Calculated properties

formula; symmetry; case; theory; theoretical energy gap [eV]
RbCsClI; P4mm; biaxially strained by -3.6% in the (001) plane, cell otherwise fixed; GW (G0W0 from LDA); 6.39